Simulation summary

| Crystal | Case | Method | Remark | E_seg vs. substitutional solute in bulk Ru (E_seg < 0: segregation favored) [eV] |
|---|---|---|---|---|
| Mg segregated at the Σ7 (213̄0)[0001] symmetric tilt grain boundary in hcp Ru | substituting for Ru 0.8 Å from the boundary plane, one solute atom per 0.61 nm² | DFT-r2SCAN | this method missed its lab check | -0.50 |